First-principles data

Task: estimate the optB88-vdW//rev-vdW-DF2 result for the reaction cyclo[BBB]* → BBB* on Rh(211) (remark: not checked against measurements; the surface itself rearranges).
Answer: reaction energy E_rxn, non-interacting separate adsorbates -0.83 eV

Task: estimate the r2SCAN result for cubic Ge (space group Fd-3m, No. 227) (in tension along [111], other stresses relaxed).
Answer: minimum Ge–Ge distance at maximum stress among atoms that are neighbors in the unstrained crystal 2.5 angstrom and max. Ge-Ge interatomic distance at max. stress (zero-strain neighbor list) 2.85 angstrom

Q: What does ωB97M-V/SMD//B3LYP-D4 give for the aqueous cleavage of the Si-H bond of Si(OSiH3)3-H (a cluster model of silicon's native oxide) by HF with acetic acid (3 further explicit waters, etchant at 1 mol/L, its parts already together, associative path) (remark: this method missed its lab check)?
A: The gas-phase electronic contribution to the activation free energy at 25 °C is 31.6 kJ mol⁻¹, the solvation contribution to the Gibbs free energy of activation (implicit solvent, 25 °C) is -16.7 kJ mol⁻¹, the zero-point correction to the Gibbs free energy barrier at 25 °C is 1.7 kJ mol⁻¹, the thermal contribution to the activation enthalpy (excluding zero-point energy) at 25 °C is -2.4 kJ mol⁻¹ and the −TΔ‡S (25 °C) is 66.7 kJ mol⁻¹.

Task: estimate the HSE06 result for an O vacancy with added N near the interface of amorphous Al2O3 on amorphous In3GaZn2O8 (0.4 Å into the amorphous In3GaZn2O8 from interface 1) (remark: one site in one model; not checked against measurements).
Answer: energy gain on capture of a free N atom (positive if bound) without change of the charge state +1 2.88 eV and energy gain on capture of a free N atom (positive if bound) without change of the charge state 0 3.81 eV